Simulation summary

Compound & System & Functional & new Cl–Y bond length in the product [Å] \\
\hline
F-covered bixbyite Y2O3(111) with 3.1 F atoms per nm² & ligand transfer F* + SiHCl(CH3)2 → Cl* + SiHF(CH3)2, which hands Cl to a top Y atom (originally bonded to 3 O and 3 F), 1.94 nm² cell & r²SCAN+rVV10 & 2.78 \\
YF3(010) surface & ligand transfer F* + TiCl4 → Cl* + TiFCl3, which hands Cl to a top Y atom (originally bonded to 8 F), 1.66 nm² cell & r²SCAN+rVV10 & 2.73 \\